{"compound": "Na7Pd4As", "space_group": "P3m1", "method": "PBEsol", "calculated density [g/cc]": 3.74, "density of states at the Fermi level [per eV per atom]": 0.48}
{"compound": "La2Ge2NH", "space_group": "R3m", "method": "r2SCAN", "calculated density [g/cc]": 5.98, "decomposition energy (negative if stable) [meV/atom]": -30, "cohesion energy [eV atom⁻¹]": 4.78}